Lattice constant a: calculated and measured

### ZrCd (P4/nmm)
| source | value | notes |
|---|---|---|
| PBEsol | 3.104 Å | calculated |
| r2SCAN | 3.113 Å | calculated |
| PBE | 3.116 Å | calculated |
| expt. | 3.124 Å | B11 |

### CoSn-type NiIn
| source | value | notes |
|---|---|---|
| r2SCAN | 5.219 Å | calculated |
| expt. | 5.25 Å | CoSn type (B35) |
| expt. | 5.2 Å | ε, B35, phase stable below 840 C |

### alpha-InCl (P213)
| source | value | notes |
|---|---|---|
| PBE+D3 | 12.24 Å | calculated |
| HSE06 | 12.57 Å | calculated |
| r2SCAN | 12.36 Å | calculated |
| PBE0 | 12.54 Å | calculated |
| LDA | 11.82 Å | calculated |
| PBE | 12.59 Å | calculated |
| vdW-DF2 | 13.05 Å | calculated |
| PBEsol | 12.06 Å | calculated |
| expt. | 12.37 Å | cubic |
| expt. | 12.368 Å | cubic |
| expt. | 12.373 Å | β (yellow, cubic) |

### TaO (Fm-3m)
| source | value | notes |
|---|---|---|
| r2SCAN | 4.463 Å | calculated |
| expt. | 4.43 Å | rock-salt |